Computed values

compound  symmetry  case  theory  remark  result
L12 Fe3Pt  Pm-3m  -  WC  doubtful  mean Fermi velocity 2.956 10⁵ m/s
Mn2AlSb  P21  (001) surface, 14.8 Å film  PBE  -  density of states within about 0.2 eV of the Fermi level 0.634 states/eV per atom; spin polarisation near the Fermi level -39.58 %; largest spin moment on one atom 3.305 μB